formula & space group & case & method & remark & result \\
\hline
hexagonal gallium mononitride & P6_3mc & Co_Ga at an a-type edge threading dislocation, Burgers vector 1/3⟨11-20⟩, line along [0001], glide plane (1-100), core structure: 8 ring, one defect per 10.4 Å of line & r2SCAN meta-GGA & this method missed its lab check in Si; the clean core has a lower form, which was corrected for & binding energy to the dislocation (positive if they attract, Fermi level 0.5 eV above the valence band) 1.09 eV; binding energy to the dislocation (positive if they attract, Fermi level 2.03 eV above the valence band) 0.89 eV \\
cubic indium monophosphide & F-43m & Bi_P substitutional defect at a 90° Shockley partial with P core, Burgers vector 1/6⟨112⟩, line along ⟨110⟩, glide plane (111), core structure: glide set, with the double-period reconstruction, one defect per 16.7 Å of line & r2SCAN meta-GGA & this method missed its lab check in Si & binding energy to the dislocation (positive if they attract, Fermi level 0.49 eV above the valence band) 0.54 eV; binding energy to the dislocation (positive if they attract, Fermi level 1.03 eV above the valence band) 0.54 eV \\
hexagonal carborundum & P6_3mc & Ni_Si at an a-type edge threading dislocation, 4H polytype, Burgers vector 1/3⟨11-20⟩, line along [0001], glide plane (1-100), lowest core structure found, one defect per 10.1 Å of line & r2SCAN meta-GGA & this method missed its lab check in Si; may not be converged with the cell's size; a better reconstructed core would probably bind less & binding energy to the dislocation (positive if they attract, Fermi level 0.69 eV above the valence band) 2.74 eV; binding energy to the dislocation (positive if they attract, Fermi level 1.38 eV above the valence band) 2.53 eV \\
GaAs & F-43m & Al on Ga's site at the As core of the 30° Shockley partial, Burgers vector 1/6⟨112⟩, line along ⟨110⟩, glide plane (111), core structure: glide set, with its core atoms paired along the line, one defect per 16.0 Å of line & r2SCAN meta-GGA & this method missed its lab check in Si; only the best place tried, as it's hardly bound or is repelled & binding energy to the dislocation (positive if they attract, charge 0) 0.02 eV \\
cubic gallium(III) antimonide & F-43m & interstitial O at the core of the 90° Shockley partial dislocation with Ga core atoms, Burgers vector 1/6⟨112⟩, line along ⟨110⟩, glide plane (111), core structure: glide set, with the double-period reconstruction, one defect per 17.3 Å of line & r2SCAN meta-GGA & this method missed its lab check in Si & binding energy to the dislocation (positive if they attract, Fermi level 0.07 eV above the valence band) 1.06 eV; binding energy to the dislocation (positive if they attract, Fermi level 0.37 eV above the valence band) 1.06 eV \\
cubic elemental silicon & Fd-3m & interstitial ruthenium atom at a 30° Shockley partial dislocation, Burgers vector 1/6⟨112⟩, line along ⟨110⟩, glide plane (111), core structure: glide set, with its core atoms paired along the line, one defect per 15.4 Å of line & HSE06 on r2SCAN geometries & the same calculation in r2SCAN missed its lab check & binding energy to the dislocation (positive if they attract, Fermi level 0.16 eV above the valence band) 0.41 eV; binding energy to the dislocation (positive if they attract, Fermi level 1.11 eV above the valence band) 0.66 eV \\